First-principles data

ωB97M-V/SMD//B3LYP-D4 run on fourth transition state in the aqueous cleavage of the Si-Si bond of Si(OH)F-Si on an edge of a ten-atom cage cut from silicon and capped with H, as on a (100) face (a cluster model of silicon) by acid hydrolysis with H3O⁺, 3 further explicit waters, etchant at 1 mol/L, associative path; at this point: 2 H transfers finished: intrinsic atomic orbital partial charge on the central silicon atom = 1.61 e, IAO charge on the leaving Si = -0.31 e
ωB97M-V/SMD//B3LYP-D4 run on the second intermediate in the aqueous oxidation of the Si-Sb bond of SiH2(OH)-SbH2 (a cluster model of antimony-doped silicon) by H2O2 with NH3, 3 further explicit waters, etchant at 1 mol/L, its parts already together, multistep oxidation; at this point: with the bond broken and a new group on the center finished: intrinsic atomic orbital partial charge on the central silicon atom = 1.37 e, IAO charge on the leaving Sb = -0.59 e
ωB97M-V/SMD//B3LYP-D4 run on third intermediate in the aqueous cleavage of the Si-Si bond of SiF3-SiF3 (a cluster model of silicon) by HF2⁻, 3 further explicit waters, etchant at 1 mol/L, associative path; at this point: with the bond broken and a new group on the center finished: intrinsic atomic orbital partial charge on the central silicon atom = 2.10 e, IAO charge on the leaving Si = 1.05 e
ωB97M-V/SMD//B3LYP-D4 run on second transition state in the aqueous cleavage of the Si-C bond of Si(OH)3-CH3 (a cluster model of a low-k organosilicate) by acid hydrolysis with H3O⁺, 6 further explicit waters, etchant at 1 mol/L, dissociative path; at this point: H transfer finished: intrinsic atomic orbital partial charge on the central silicon atom = 1.96 e, IAO charge on the leaving C = -0.68 e
ωB97M-V/SMD//B3LYP-D4 run on the intermediate in the aqueous cleavage of the Si-Si bond of SiH(OH)-Si on an edge of a ten-atom cage cut from silicon and capped with H, as on a (100) face (a cluster model of silicon) by acid hydrolysis with H3O⁺, 3 further explicit waters, etchant at 1 mol/L, direct path with no adduct; at this point: with the bond broken and a new group on the center finished: intrinsic atomic orbital partial charge on the central silicon atom = 1.24 e, IAO charge on the leaving Si = -0.38 e
ωB97M-V/SMD//B3LYP-D4 run on the third transition state in the aqueous cleavage of the Si-H bond of SiH(SiH3)(OH)-H (a cluster model of silicon) by OH⁻, 3 further explicit waters, etchant at 1 mol/L, associative path; at this point: H transfer finished: intrinsic atomic orbital partial charge on the central silicon atom = 1.23 e, IAO charge on the leaving H = -0.40 e
ωB97M-V/SMD//B3LYP-D4 run on third transition state in the aqueous oxidation of the Si-Si bond of Si(OH)2-Si on an edge of a ten-atom cage cut from silicon and capped with H, as on a (100) face (a cluster model of silicon) by H2O2 with F⁻, 3 further explicit waters, etchant at 1 mol/L, its parts already together, multistep oxidation; at this point: Si-O forms, O-O breaks and 2 H transfers finished: intrinsic atomic orbital partial charge on the central silicon atom = 1.60 e, IAO charge on the leaving Si = -0.31 e